Calculated properties

Within r2SCAN meta-GGA, a Si_i center in TiSi2 (titanium disilicide) in Cmcm, no. 63 (remark: not checked against measurements) is found to have a migration volume along c of 3.4 Å^3 and a harmonic TST attempt frequency (Vineyard) for hops along c of 7.1 THz.